When the Mg(Zn)^× defect (site 2 of 2) in rhombohedral MgHg2Zn2S5 (#160) (30-atom cell, chemical potentials of the pure elements) is calculated with r²SCAN+D3(BJ), the defect formation enthalpy ΔHf is -1.46 eV.
When the Bi(Ta) defect in M-type GdTaO4 (#15) (on 1 of 4 sublattice sites) is calculated with MS1 (remark: doubtful), the net magnetic moment of the simulation cell (spin only) is 14 Bohr magnetons and the largest single-site spin moment (m_max) is 6.820 Bohr magnetons.
When a (010)-oriented slab of LiFePb2O6 (≈8-Å-thick layer with the outermost Pb substituted by Hf, indices in the ordered crystal's lattice basis) is calculated with DFT-PBEsol, the net magnetic moment μ is 0.25 μB per atom.
We ran r²SCAN+SOC on monoclinic Hf4Ta2Al3C3 (#15) and found that its D(E) averaged from about 0.4 eV below to about 0.4 eV above EF is 0.311 states/eV per atom.